PtPdCa₂Ge₆ in Amm2 was studied in PBEsol+U, where its density of states within about 0.4 eV of the Fermi energy equals 0.322 states/eV per atom.